Th3Se2S (Immm) by DFT-r2SCAN => density 9.69 g/cm³, energy above competing phases 8 meV/atom, cohesive energy 6.13 eV/atom, states at Fermi level 0.70 per eV per atom
Rb<sub>4</sub>WS<sub>5</sub> (P2<sub>1</sub>/m) by DFT-r2SCAN => density 3.20 g/cm³, energy above competing phases 42 meV/atom, cohesive energy 3.71 eV/atom
MgZnGaNbO<sub>6</sub> (R3) by DFT-PBEsol => density 5.56 g/cm³, energy above competing phases 71 meV/atom
Ba<sub>3</sub>ZrO<sub>5</sub> (C2) by DFT-r2SCAN => density 5.95 g/cm³, energy above competing phases 7 meV/atom, cohesive energy 6.12 eV/atom
Ge3WN6 (P3m1) by DFT-r2SCAN => density 6.83 g/cm³, energy above competing phases -3 meV/atom, cohesive energy 5.09 eV/atom
Ti<sub>5</sub>Fe<sub>2</sub>SiC<sub>5</sub> (P4/mmm) by DFT-r2SCAN => density 5.29 g/cm³, energy above competing phases 42 meV/atom, cohesive energy 6.57 eV/atom, states at Fermi level 0.17 per eV per atom
ZrWSe4 (P312) by r²SCAN+rVV10 => density 6.97 g/cm³, energy above competing phases 5 meV/atom, cohesive energy 5.28 eV/atom
Ni<sub>2</sub>Ga<sub>2</sub>O<sub>5</sub> (Pmma) by r²SCAN+U => density 6.21 g/cm³, energy above competing phases 25 meV/atom
Mo<sub>2</sub>O<sub>5</sub> (molybdenum pentoxide) (P4/n) by r²SCAN+U => density 4.72 g/cm³, energy above competing phases 124 meV/atom
YInHfTe<sub>5</sub> (P3) by r²SCAN+rVV10 => density 6.15 g/cm³, energy above competing phases 49 meV/atom, cohesive energy 4.25 eV/atom, states at Fermi level 0.12 per eV per atom
NaFeCr4S8 (Cm) by DFT-r2SCAN => density 3.42 g/cm³, energy above competing phases 59 meV/atom, cohesive energy 4.06 eV/atom
NiTiB6N6F6 (P-3) by r²SCAN+rVV10 => density 3.01 g/cm³, energy above competing phases 21 meV/atom, cohesive energy 6.18 eV/atom, states at Fermi level 0.00 per eV per atom
Ni<sub>2</sub>Sb<sub>2</sub>Se<sub>5</sub> (P3m1) by r²SCAN+rVV10 => density 6.35 g/cm³, energy above competing phases 59 meV/atom, cohesive energy 3.49 eV/atom, states at Fermi level 0.05 per eV per atom
Lu2BeO4 (Fd-3m) by DFT-r2SCAN => density 8.45 g/cm³, energy above competing phases 452 meV/atom, cohesive energy 6.56 eV/atom
TaCo<sub>4</sub>Ge<sub>4</sub> (P2<sub>1</sub>) by DFT-r2SCAN => density 9.51 g/cm³, energy above competing phases 75 meV/atom, cohesive energy 4.86 eV/atom, states at Fermi level 0.11 per eV per atom
Si2ON2 (Cmc21) by r²SCAN+rVV10 => density 2.83 g/cm³, energy above competing phases -17 meV/atom, cohesive energy 6.29 eV/atom [measured: density 2.81 g/cm³ (orthorhombic, theoretical density)]
Pd3C2 (P-31m) by DFT-r2SCAN => density 8.60 g/cm³, energy above competing phases 184 meV/atom, cohesive energy 5.32 eV/atom, states at Fermi level 0.82 per eV per atom
CoMnSe<sub>3</sub> (P-3) by r²SCAN+rVV10 => density 6.13 g/cm³, energy above competing phases 50 meV/atom, cohesive energy 3.85 eV/atom, states at Fermi level 0.23 per eV per atom
Li<sub>8</sub>TeCl<sub>6</sub> (Fm-3m) by r²SCAN+rVV10 => density 2.16 g/cm³, energy above competing phases 200 meV/atom, cohesive energy 3.29 eV/atom
Ge<sub>2</sub>S<sub>3</sub>F<sub>2</sub> (C222<sub>1</sub>) by r²SCAN+rVV10 => density 3.27 g/cm³, energy above competing phases 17 meV/atom, cohesive energy 3.89 eV/atom
Sc<sub>3</sub>AlN<sub>4</sub> (P-43m) by DFT-r2SCAN => density 3.38 g/cm³, energy above competing phases 343 meV/atom, cohesive energy 6.05 eV/atom
Ca4Ga5Sb10 (Pmc21), no spin by DFT-r2SCAN => density 5.10 g/cm³, cohesive energy 3.04 eV/atom, states at Fermi level 0.148 per eV per atom
Sr<sub>3</sub>CoNbN<sub>4</sub> (Pnna) by DFT-r2SCAN => density 5.07 g/cm³, energy above competing phases 133 meV/atom, cohesive energy 4.89 eV/atom
Mg2Sc2Te5 (R3m) by r²SCAN+rVV10 => density 4.76 g/cm³, energy above competing phases 24 meV/atom, cohesive energy 3.97 eV/atom
Y<sub>2</sub>MoN<sub>3</sub> (Pnma) by DFT-r2SCAN => density 6.82 g/cm³, energy above competing phases 58 meV/atom, cohesive energy 6.18 eV/atom
Co<sub>4</sub>Ni<sub>3</sub>Pd (P4/mmm) by DFT-r2SCAN => density 9.54 g/cm³, energy above competing phases 47 meV/atom, cohesive energy 4.60 eV/atom, states at Fermi level 0.64 per eV per atom
Ga<sub>2</sub>S<sub>3</sub> (gallium(III) sulfide) (C222<sub>1</sub>) by r²SCAN+rVV10 => density 3.68 g/cm³, cohesive energy 3.87 eV/atom [measured: Ga2S3 (Cc): cohesive energy 3.92 eV per atom (heats of formation); Ga2S3 (monoclinic, wurtzite superstructure, Cc): density 3.77 g/cm³]
Mn2TiO6 (P42/mnm) by r²SCAN+U => density 4.85 g/cm³, energy above competing phases 15 meV/atom
tetragonal praseodymium orthovanadate (I4<sub>1</sub>/amd) by DFT-HSE06 => density 4.79 g/cm³, energy above competing phases -270 meV/atom [measured: density 4820 kg/m³]
Sr3Al5P (Amm2) by DFT-r2SCAN => density 2.99 g/cm³, energy above competing phases 65 meV/atom, cohesive energy 3.45 eV/atom, states at Fermi level 0.33 per eV per atom
Al<sub>2</sub>TaO<sub>5</sub> (P2<sub>1</sub>/c) by DFT-r2SCAN => density 7.01 g/cm³, energy above competing phases 55 meV/atom, cohesive energy 6.78 eV/atom
AlZr<sub>3</sub>N<sub>5</sub> (P2<sub>1</sub>/m) by DFT-r2SCAN => density 5.36 g/cm³, energy above competing phases 51 meV/atom, cohesive energy 6.67 eV/atom